amorphous SiO₂ with 4.1×10¹⁴ OH/cm², reaction O-H* + SiMe2(NMe2)2 → O-SiMe2(NMe2)* + HNMe2 (first ligand exchange), surface supercell of 1.45 nm² / r2SCAN+rVV10 (remark: one patch of a glass that a learned potential made; the saddle covers only a later part of the step) / zero-point correction to the activation barrier (from the start of the path) 0.05 eV / zero-point correction to the transition-state energy (relative to the separated reactants) 0.03 eV
(001)-(2×1) surface of Si, clean away from the reaction site, reaction BH2* → BH* + H* (decomposition of an adsorbed fragment; the group's H moves to a surface Si atom that is three or more bonds from its site, and its B atom bonds to a surface Si atom that is two bonds from its site) at neighbouring atoms of two dimers in one row (Si-BH2 and Si-H), surface supercell of 2.36 nm² / r2SCAN+rVV10 (remark: the reference surface isn't in its lowest form; the surface rearranged as it relaxed) / zero-point correction to the activation barrier -0.10 eV
Si0.5Ge0.5(100)-(2×1), with one Cl on each dimer atom, etch step (*Si)SiCl3 → *SiCl + SiCl2(g) (SiCl2 leaving; once the site has reacted with 2 HCl), 1.22 nm² cell / r2SCAN+rVV10 (remark: includes the strain of a crowded layer; one random arrangement of the alloy) / zero-point correction to the activation barrier -0.03 eV / zero-point correction to the reaction energy (to the separated products) -0.06 eV